Computed values

| compound | symmetry | system | method | remark | result |
|---|---|---|---|---|---|
| NiFeCaSi₂ | C2, no. 5 | - | SevenNet-0 (machine-learned potential) | - | B0 104 GPa |
| Zn₂SbTi₃O₈ | R3̄m, no. 166 | -1% (101̄0) biaxial strain | MACE-MPA-0 (machine-learned potential) | - | atomic volume 11.9 Å3/atom |
| strontium metaniobate | P3̄1m, no. 162 | -1.6% (0001) biaxial strain | mBJ | doubtful | conduction-band effective mass 2.04 m_0 |
| PdZr₂Si₂ | Immm, no. 71 | pressurized to 6 GPa | CHGNet 0.3.0 (machine-learned potential) | - | atomic volume 16.5 Å3/atom |
| NiAgCo₂ | P4/mmm, no. 123 | - | PBEsol | - | B0 190 GPa |
| ScInAlN3 | P3m1 | +2.4% uniaxial strain along [0001], other dimensions held | SevenNet-l3i5 (machine-learned potential) | - | strain-induced change in total energy 4.890 meV atom⁻¹; uniaxial stress (+ tensile, − compressive) 4.736 GPa |
| HfNiAl | P-62m | -3.6% uniaxial strain along [1-100] | CHGNet 0.3.0 (machine-learned potential) | - | strain-induced change in total energy 2.512 meV atom⁻¹; uniaxial stress (+ tensile, − compressive) -1.558 GPa |
| COTe | R3m | at 0.5 GPa | r2SCAN+D3(BJ) | - | atomic volume 25.6 Å3/atom |
| HgBeGe₂N₄ | C222, no. 21 | - | PBEsol | - | atomic volume 15.8 Å3/atom |
| In4GeSb2Se | I-42m | - | PBE0 | - | atomic volume 32.2 Å3/atom |
| Zr₃PtS₆Se₂ | R3̄m, no. 166 | +0.8% axial strain in the [0001] direction | r2SCAN | - | atomic volume 23.6 Å3/atom |
| Ga₂Ni₃Sc | P6₃/mmc, no. 194 | -2% axial strain in the [0001] direction | r2SCAN | - | atomic volume 13.3 Å3/atom |